Simulation summary

1. CH3O adlayer on Al-terminated NiAl(100), periodic surface cell of 1.0 square nanometres: RPBE//rev-vdW-DF2 (remark: not checked against measurements; the surface itself rearranges; at best metastable in rev-vdW-DF2; may be far too high, as forms that rebuild the surface were set aside) E_f/adsorbate (mean) at 13.1 per nm², gas references CH4, H2O and H2 1.39 eV
2. diamond(111):H at full coverage (one H per topmost C atom), ordered monolayer of the alkyne C14H26 (C-H* + R-C≡CH → C-CH=CHR*, R = dodecyl): optB88-vdW on rev-vdW-DF2 geometries (remark: not checked against measurements; a small difference, which magnifies errors) incremental reaction energy per added molecule (3.65 → 4.56 nm⁻², negative if exothermic) -2.9 eV, incremental reaction energy per added molecule (4.56 → 5.21 nm⁻², negative if exothermic) -2.4 eV
3. Sn-doped ferromagnetic Ni(100) (one Ni site substituted, 3.4 Å below the surface): r2SCAN+rVV10 on rescaled rev-vdW-DF2 geometries (remark: the same calculation in rev-vdW-DF2 missed its lab check on pure metals) substitution energy of Sn for Ni, Sn from solid α-Sn, Ni returned to ferromagnetic solid Ni 0.10 eV, energy of segregation from the corresponding site 5.2 Å deep to this site (negative if favorable) 0.01 eV
4. amorphous indium gallium zinc oxide with an atomic ratio of In:Ga:Zn = 1:3:2, Ga atom (with a share of the trapped electrons; neighbours O at 1.90, 1.91 and 1.96 Å; nearest metal Zn at 2.43 Å; 1.75 Å from the defect) at an O vacancy with one H 3.9 Å away (charge -1; as H on metal; the missing O was bonded to 2 Ga and 1 Zn; the metals nearest to the vacant site are Zn at 1.2 Å, Ga at 1.8 Å, Ga at 2.2 Å, Zn at 3.1 Å and Zn at 3.6 Å): r2SCAN meta-GGA (remark: a learned potential made the glass; metals trap two of the electrons, and in HSE06 such forms are almost never as stable as charge +1; includes a lasting rearrangement of the glass) defect-induced increase in the s-electron population of the atom's sphere 0.13
5. Ge dangling bond backed by Ge_2O, with added NH2, in the interface region of GeO2 on a Ge(001) substrate, z = 0.8 Å into Ge, with z = 0 at interface 1: HSE06 hybrid DFT (remark: one site in one model; the site was built around H, so may be tight; a lower structure may be missing; the passivant also bonds to other atoms; its depth differs with its charge; not checked against measurements) ΔE of passivation with N2 and H2 molecular references at E_F = E_midgap(Ge), negative = exothermic -1.73 eV, passivation reaction energy ΔE_r (products minus reactants, NH3 source, 1/2 H2 by-product, E_F at mid-gap of Ge) -0.62 eV
6. lone Ge ad-atom directly on AlN(10-10), with no layer in between: transition-state theory on r2SCAN+rVV10 (remark: this method missed its lab check on barriers; assumes that the spin changes freely along the path; only a scale, as the barrier is under 3 kT) Γ_hop per path in the easiest direction at 400 °C 1.8e+11 s⁻¹
7. reaction of [Hf(OH)6]²⁻ with C6H6O3 in water to give [Hf(C6H5O3)(OH)5]²⁻ and H2O, ligand, in any protonation state: maltolate: PBE0-D3(BJ)/SMD//B3LYP-D4 with no outer waters (remark: not checked against measurements, and ωB97M-V/SMD's mean absolute error on binding constants is 9.3 log units) common logarithm of the reaction equilibrium constant at 25 °C 4.3
8. clean (-111) surface of monoclinic ZrO2, ordered monolayer of the amine C10H6F17N (R-NH2 → RNH2*, R = 1H,1H,2H,2H-perfluorodecyl), 2.25 molecules/nm², 1 per cell: r2SCAN+rVV10 on rev-vdW-DF2 geometries (remark: this kind of calculation missed its lab check; such changes were mostly too negative) ΔWF upon coating (vacuum-level offset, band bending not included) -0.62 eV